[r2SCAN+rVV10] C12H23BrO3 (space group P-1): number of electrons in occupied 2p states per C atom = 2.9, VBM-referenced center of mass of the occupied C 2p partial DOS = -4.36 eV, number of electrons in occupied 1s states per H atom = 0.7, VBM-referenced center of mass of the occupied H 1s partial DOS = -4.60 eV, number of electrons in occupied 2p states per O atom = 4.7, VBM-referenced center of mass of the occupied O 2p partial DOS = -3.27 eV
[r2SCAN+rVV10] orthorhombic CsKCuSb (space group Cmcm, orthorhombic): number of electrons in occupied 5s states per Sb atom = 1.7, VBM-referenced center of mass of the occupied Sb 5s partial DOS = -8.65 eV, number of electrons in occupied 5p states per Sb atom = 4.6, VBM-referenced center of mass of the occupied Sb 5p partial DOS = -1.62 eV
[DFT (r2SCAN)] La3MgIn2 (space group P-3m1): number of electrons in occupied 5p states per In atom = 2.2, occupied In 5p band center relative to the Fermi level = -1.34 eV
[r2SCAN+U] monoclinic NiSb2F8 (space group C2/c, monoclinic): number of electrons in occupied 2p states per F atom = 5.6, VBM-referenced center of mass of the occupied F 2p partial DOS = -3.22 eV
[DFT (r2SCAN)] orthorhombic Tl3NbO4 (space group Imm2, orthorhombic): number of electrons in occupied 6s states per Tl atom = 1.7, VBM-referenced center of mass of the occupied Tl 6s partial DOS = -3.23 eV, number of electrons in occupied 6p states per Tl atom = 0.7, VBM-referenced center of mass of the occupied Tl 6p partial DOS = -2.70 eV, number of electrons in occupied 4d states per Nb atom = 2.7, VBM-referenced center of mass of the occupied Nb 4d partial DOS = -3.41 eV
[r2SCAN+rVV10] orthorhombic PaO2I (space group Cmcm, orthorhombic): number of electrons in occupied 5p states per I atom = 5.2, VBM-referenced center of mass of the occupied I 5p partial DOS = -1.30 eV
[DFT (r2SCAN)] Hf2ZrIr2CuAl3 (space group Amm2): number of electrons in occupied 3d states per Cu atom = 9.7, occupied Cu 3d band center relative to the Fermi level = -4.22 eV, number of electrons in occupied 3p states per Al atom = 2.4, occupied Al 3p band center relative to the Fermi level = -3.40 eV
[DFT (r2SCAN)] triclinic Pb2B2O5 (space group P1, triclinic): number of electrons in occupied 2p states per O atom = 4.9, VBM-referenced center of mass of the occupied O 2p partial DOS = -3.25 eV